First-principles data

formula; space group; system; theory; remark; result
CuAu-I GaAlAs2; -; Sb_{Al}, ordered alloy, chemical potentials referenced to the elemental phases; HSE; not checked against measurements; "defect formation energy at mid-gap 2.88 eV; lowest-formation-energy charge state at midgap 2 e; formation energy in the +2 charge state with the Fermi level at the valence band maximum 1.03 eV; formation energy in the +1 charge state with the Fermi level at the valence band maximum 1.97 eV; formation energy in the 0 charge state with the Fermi level at the valence band maximum 3.29 eV"
wurtzite CdSe; P63mc; Zr on Cd's site, with the pure elements as reservoirs; r²SCAN+rVV10 with HSE06 band edges; not checked against measurements; "defect formation energy at mid-gap -1.51 eV; lowest-formation-energy charge state at midgap 2 e"
wurtzite BeO; P63mc; interstitial P, with the pure elements as reservoirs; rev-vdW-DF2 with HSE06 band edges; "a lower state may be missing; not checked against measurements"; "defect formation energy at mid-gap 11.26 eV; lowest-formation-energy charge state at midgap 0.00 e"
Hf1 O4 Zr1; P-1; Al_{i}, ordered alloy, chemical potentials referenced to the elemental phases; r²SCAN with HSE06 band edges; "a lower state may be missing; not checked against measurements"; "defect formation energy at mid-gap -1.14 eV; lowest-formation-energy charge state at midgap 3 e"
wurtzite CdS; P63mc; interstitial F, with the pure elements as reservoirs; r²SCAN+rVV10 with HSE06 band edges; "a lower state may be missing; not checked against measurements"; "defect formation energy at mid-gap -2.12 eV; lowest-formation-energy charge state at midgap -1 e"
cubic SrTiO3; Pm-3m; interstitial Zn, with the pure elements as reservoirs; HSE; "a lower state may be missing; not checked against measurements"; "defect formation energy at mid-gap 1.86 eV; lowest-formation-energy charge state at midgap 2 e; formation energy in the +2 charge state with the Fermi level at the valence band maximum -1.47 eV"
rutile TiO2; P42/mnm; interstitial Ru, with the pure elements as reservoirs; r²SCAN with HSE06 band edges; "a lower state may be missing; not checked against measurements"; "defect formation energy at mid-gap 0.36 eV; lowest-formation-energy charge state at midgap 3 e"
In1 P1; -; H_{P}, using elemental reference phases for the atomic chemical potentials; rev-vdW-DF2 with HSE06 band edges; not checked against measurements; "defect formation energy at mid-gap 2.24 eV; lowest-formation-energy charge state at midgap 0.00 e"
zincblende GeSi; -; Rh_{Ge}, using elemental reference phases for the atomic chemical potentials; HSE; "not converged with the cell's size; a hybrid suits this metal reservoir poorly; not checked against measurements"; "defect formation energy at mid-gap 0.32 eV; lowest-formation-energy charge state at midgap 0.00 e; formation energy in the +1 charge state with the Fermi level at the valence band maximum 0.00 eV; formation energy in the 0 charge state with the Fermi level at the valence band maximum 0.32 eV; formation energy in the -1 charge state with the Fermi level at the valence band maximum 1.01 eV"
4H-SiC; -; vanadium replacing silicon, at the 2a Wyckoff position, CN = 4 (C), d_avg = 1.88 Å, Δμ_i = 0 for all exchanged species, referenced to the pure elements; HSE; "a hybrid suits this metal reservoir poorly; not checked against measurements"; "defect formation energy at mid-gap 1.73 eV; lowest-formation-energy charge state at midgap 0.00 e; formation energy in the +1 charge state with the Fermi level at the valence band maximum 0.66 eV; formation energy in the 0 charge state with the Fermi level at the valence band maximum 1.73 eV; formation energy in the -1 charge state with the Fermi level at the valence band maximum 3.67 eV"
N5 Ta3; Cmcm; Nb_{Ta}, Wyckoff position 8f, coordinated by 6 N at 2.09 Å on average, all Δμ = 0; rev-vdW-DF2 with HSE06 band edges; "a lower state may be missing; not checked against measurements"; "defect formation energy at mid-gap 0.48 eV; lowest-formation-energy charge state at midgap 0.00 e"
AlSb; F-43m; Na on Al's site, with the pure elements as reservoirs; r²SCAN+rVV10 with HSE06 band edges; not checked against measurements; "defect formation energy at mid-gap 1.55 eV; lowest-formation-energy charge state at midgap -1 e"